Simulation summary

r2SCAN+rVV10 predicts that XeF2 (I4/mmm) (-1.5% uniaxial strain along [001]) has an electron effective mass m* of 1.37 m₀. PBEsol gives ordered MgSn₀.₅Si₀.₅N₂ (I-4, #82) (under biaxial strain of -1.5% in the (001) plane) a strain energy of 2.617 meV per atom and an average in-plane stress (tensile positive) of -2.345 GPa. PBEsol predicts that Tl₂MnF₆ (P-3m1, #164) has a harmonic average of the effective mass of holes over crystal directions of 2.020 m₀, a Hill-averaged shear modulus GH of 8.14 GPa, a Hill-averaged Young's modulus of 22.24 GPa, an elastic constant C11 of 50.38 GPa, an elastic constant C12 of 28.58 GPa and an elastic constant C13 of 17.96 GPa. PBEsol predicts that HfMoW2O10 (Cm) has an average volume per atom of 14 Å^3/atom.